Simulation summary

Compound, Case, Method, Remark, Result
removal of one bromine atom from an isolated SiOFBr molecule to leave SiOF, -, B2GP-PLYP-D3(BJ)//ωB97X-D3(BJ), not checked against measurements, BDE at 0 K 3.62 eV
"benzaldehyde adsorbed on Si0.5Ge0.5(100)-(2×1), with one H on each dimer atom", "coverage 0.82 per nm², reacted: C7H7O (with H from the surface, on Si)", ωB97M-V//r2SCAN+rVV10, not checked against measurements; one random arrangement of the alloy; other products may be lower, adsorption energy of the reacted state relative to the gas-phase molecule (negative if exothermic) -1.87 eV
the gas-phase reaction Hf(CH3O)3Cp + SiH3NHSiH3 → Hf(N(SiH3)2)(CH3O)2Cp + CH3OH, second reactant: a molecular model of an imide bridge; surface modeled: silicon nitride, transition-state theory with Eckart tunneling on ωB97M-V//ωB97X-D3(BJ), not checked against measurements, log10 of the reaction efficiency k/k_coll at 100 °C in the high-pressure limit -11.3; log10 of the reaction efficiency k/k_coll at 200 °C in the high-pressure limit -10.5; log10 of the reaction efficiency k/k_coll at 300 °C in the high-pressure limit -9.9; log10 of the reaction efficiency k/k_coll at 400 °C in the high-pressure limit -9.5
aqueous cleavage of the Si-O bond of Si(CH3)3-OSi(OH)3 (a cluster model of a silylated oxide or low-k film) by H3PO4 with H3O⁺, "3 extra explicit H2O, [preassociated etchant] = 1 M, direct route, no adduct", ωB97M-V/C-PCM//B3LYP-D4, this method missed its lab check, "complexation free energy at 25 °C (reactant complex minus separated reactants) 23.7 kJ/mol; ΔG_TS vs. isolated reactants (Si–O formation + Si–O scission + 2 H transfers, T = 25 °C) 96.6 kJ/mol; relative free energy of the product complex (PC) at 25 °C, with the sum of the isolated reactants set to zero 17.4 kJ/mol"